Calculated properties

r2SCAN+rVV10 predicts that MgNiO2(OH)2 (P21/c) has a bulk modulus B_0 of 167 GPa.

r2SCAN gives ZrCo4P2 (P42/mnm) a bulk modulus B_0 of 202 GPa.